First-principles data

Q: What does r²SCAN+U give for KCr(CO3)(PO4) in P21?
A: The E_hull is 51 meV/atom and the ρ is 2.85 g cm⁻³.

Q: What does r2SCAN give for La2CoNi3Si4 in P-4m2?
A: The plasma energy is 4.16 eV, the √⟨v_F²⟩ is 4.42 ×10⁵ m/s, the ρ0 × λ is 13.6 ×10⁻¹⁶ Ω m², the lowest plasma frequency ωp is 4.01 eV, the maximum Drude plasma frequency is 4.45 eV and the ρλ along the most favorable axis is 13.4 ×10⁻¹⁶ Ω m².